Calculated properties

## θ-Al2O3 (C2/m), N on O's site next to Si on Al's site, charge +1, spin 1/2, on the Al site with 4 O at a mean 1.77 Å and the O site with 3 Al at a mean 1.79 Å, about C1 symmetry, nucleus: O with 3 Al at 1.76 to 1.88 Å, 2.73 Å from the atom with the most spin
HSE06 hybrid DFT results
principal component of A(¹⁷O) with the smallest absolute value: 1.04 MHz
¹⁷O A-tensor eigenvalue of intermediate magnitude: 1.08 MHz
largest-magnitude principal value of the ¹⁷O hyperfine tensor: -7.47 MHz
A_iso^core(¹⁷O): 2.06 MHz

## aqueous peroxyacetic-acid/HF oxidation of the Ge-Si bond in Ge(SiH3)2(OH)-SiH3 (a SiGe cluster model), microsolvated by 3 additional waters, 1 M etchant with its components preassociated, oxidation in a single step
ωB97M-V/SMD//B3LYP-D4 results
remark: this method missed its lab check; the change with temperature is unreliable; ωB97M-V's barriers for Ge and SiGe are far above those from measured etch rates
Gibbs free energy barrier at 80 °C (largest rise from the reactants or any preceding minimum, including off-path minima): 82.9 kJ mol⁻¹
log10 of the per-bond transition state theory rate in s⁻¹ at 80 °C with 1 M preformed etchant complex: 0.6

## gaseous AlH(NHMe), name: hydrido(methylamido)aluminium
G0W0@ωB97X-D3(BJ)//ωB97X-D3(BJ) results
remark: not checked against measurements
electron binding energy of occupied level 7, numbered downward from the highest with degenerate levels taken together: 14.7 eV
electron binding energy of occupied level 8, numbered downward from the highest with degenerate levels taken together: 14.9 eV
electron binding energy of occupied level 9, numbered downward from the highest with degenerate levels taken together: 16.4 eV
electron binding energy of occupied level 10, numbered downward from the highest with degenerate levels taken together: 21.6 eV
electron binding energy of occupied level 11, numbered downward from the highest with degenerate levels taken together: 26.9 eV

## elementary step HfNI3* → HfNI2* + I* at the Hf/N-terminated (100) surface of HfN
harmonic transition-state theory on r²SCAN+rVV10//rev-vdW-DF2 results
remark: the same calculation in rev-vdW-DF2 missed its lab check on barriers; the saddle has no imaginary mode on a rigid slab
log₁₀ of the forward rate constant kf (s⁻¹) at 200 °C: 8.6
log₁₀ of the forward rate constant kf (s⁻¹) at 300 °C: 9.3
log₁₀ of the forward rate constant kf (s⁻¹) at 400 °C: 9.7
log₁₀(k_−1/s⁻¹), reverse step, per site with θ = 1 for each reacting adsorbate, T = 300 °C: 10.7

## gas-phase protolysis RuCp2 + HBr → RuCpBr + CpH
PW6B95-D3(BJ)//ωB97X-D3(BJ) results
remark: the same calculation in ωB97M-V missed its lab check on transition metals' reaction enthalpies
molar reaction enthalpy ΔrH at T = 298 K: 180.1 kJ mol⁻¹

## wurtzite ZnO (P63mc), N on O's site next to Na on Zn's site, in its lowest form at each charge
r2SCAN meta-GGA results
remark: not checked against measurements
relaxation volume in charge state +2 with the Fermi level at the valence band maximum: 25.2 Å3
relaxation volume in charge state +2 with the Fermi level at the conduction band minimum: 28.5 Å3
gradient of formation energy against tensile biaxial strain, (001) plane, charge +2, p-type limit (EF at VBM): -272 meV/%
strain derivative of the defect formation energy for uniaxial stress along [100] (tensile strain positive), charge state +2, EF at the VBM, minimum over defect orientations: -100 meV/%
upper limit over orientations of the formation energy vs. tensile strain slope, uniaxial stress along [100], charge +2, Fermi energy at the valence band edge: -51 meV/%

## gaseous Te(NH2)(NEt2), name: amido(diethylamido)tellurium
G0W0@ωB97X-D3(BJ)//ωB97X-D3(BJ) results
remark: not checked against measurements
electron binding energy of occupied level 20, numbered downward from the highest with degenerate levels taken together: 27.6 eV

## Mo_4 cluster on the hydroxylated (-111) surface of monoclinic HfO2 with 2.3 nm⁻² terminal OH and 2.3 nm⁻² bridging OH, most favorable adsorption geometry found, cluster unreacted with the surface
HSE06+D3(BJ)//r²SCAN+rVV10 results
remark: the same calculation in r2SCAN+rVV10 missed its lab check; rests on an intact structure that is metastable against reacting with the surface
energy released per atom on forming the adsorbed cluster from free gas-phase atoms (positive if exothermic): 3.11 eV
E_frag (2 + 2 atoms, fragments adsorbed): 2.52 eV

## OH⁻/N(CH3)4⁺ attack on the Si–N bond of Si(OSiH3)2(NH2)–NHSiH3 (SiON cluster model) in water, 3 additional explicit water molecules, 1 M preassociated etchant, alternative associative pathway, not the lowest path found
PBE0-D3(BJ)/SMD//B3LYP-D4 results
remark: this method missed its lab check; ωB97M-V's Si-N barriers are far below those from measured etch rates
activation free energy at 25 °C (largest rise from the reactants or any earlier minimum): 65.8 kJ mol⁻¹

## Sb5/Ag(111), most favorable adsorption geometry found, cluster unreacted with the surface
r²SCAN+rVV10 results
remark: this method missed its lab check
average adatom–adatom binding energy per atom of the cluster, isolated-adatom reference (positive = attractive): 0.44 eV
adatom detachment energy (one atom, final state an isolated adatom): 0.42 eV
energy released per atom on forming the adsorbed cluster from free gas-phase atoms (positive if exothermic): 3.13 eV
E_frag (3 + 2 atoms, fragments adsorbed): 0.45 eV

## amorphous indium gallium zinc oxide with an atomic ratio of In:Ga:Zn = 1:3:2, Ga atom (bonded to 4 O; 3.65 Å from the defect) at an O vacancy (charge 0; the missing O was bonded to 2 Ga and 2 Zn; nearest metals Zn at 1.5 Å, Ga at 1.5 Å, Zn at 2.3 Å, Ga at 2.3 Å and Ga at 3.5 Å)
r2SCAN meta-GGA results
remark: not checked against measurements; a learned potential made the glass; with the core hole its sign may differ
initial-state ΔBE(Ga 1s) vs. the Ga mean in the defect-free film: 0.00 eV
ΔEB(Ga 1s, initial state) with respect to the same site in the defect-free cell: 0.09 eV

## gas-phase dissociative ionization e⁻ + c-C4H3F5 → C4H3F4⁺ (SMILES F[C]1CC(F)C1(F)F) + F + 2 e⁻, parent molecule: 1,1,2,2,3-pentafluorocyclobutane
CCSD(T)//ωB97X-D3(BJ) results
Eth (thermochemical, 0 K): 13.68 eV

## polar o-phase Hf0.5Zr0.5O2 (Pca2_1) doped with Ca on 3.12% of cation sites, with 1.56% of the O sites vacant for charge compensation and a further 1.56% vacant uncompensated, relaxed lattice parameters and positions (zero stress), one Zr16Hf15CaO62 SQS, no configurational averaging
DFT (PBEsol) results
remark: not checked against measurements
arithmetic mean of the Voigt and Reuss bulk moduli: 209 GPa
Hill average of the shear modulus, μH: 99 GPa

## single Ru adatom on Ta(110) with Co in a quarter of its top layer
r²SCAN+rVV10 results
remark: not checked against measurements; the adatom is metastable, as it's lower once it enters or rearranges the surface; it may sink or react before it hops; it's partly embedded in the top layer; the slab's magnetism may be an artefact; the added element's arrangement is assumed
surface migration energy by the hopping mechanism, easiest direction: 1.133 eV
Ea (exchange mechanism, adatom with surface atom): 0.269 eV

## O vacancy in a-InGaZnO4, 6-site average, 2 Ga + 1 Zn around O
HSE06 hybrid DFT results
remark: a learned potential made the glass; not checked against measurements; the RPA puts such levels lower in energy; some of its traps are shallow in r2SCAN, and may ionise in a larger cell
(+2/0) charge transition level below the conduction band minimum, after any downhill hop in each charge state: -0.31 eV

## Si(100)-(2×1) slab with one OH at the same end of every dimer in a row and one H at the opposite end, N atom (in C16H41HfN4; bonded to 2 C and Hf; one of 3 alike) of reacted Hf(NEt2)4 (turned into C16H41HfN4 (with H from the slab, on O)), 0.42 nm⁻² coverage
r²SCAN ΔSCF on r²SCAN+rVV10 geometries results
remark: not checked against measurements; the surface is metastable, as it has a lower form; other products may be lower
core-level N 1s binding-energy shift relative to N bonded to 2 C and Hf in gaseous Hf(NEt2)4: -0.49 eV
initial-state part of the N 1s shift (relative to N bonded to 2 C and Hf in gaseous Hf(NEt2)4): 0.51 eV
final-state (screening) part of the N 1s shift (relative to N bonded to 2 C and Hf in gaseous Hf(NEt2)4): -1.00 eV